GaF2 in Cmc2_1 by r2SCAN meta-GGA => theoretical density 4.35 g/cm3, signed distance to the hull of all other phases (positive above) 146 meV/atom, atomization energy per atom 3.97 eV atom⁻¹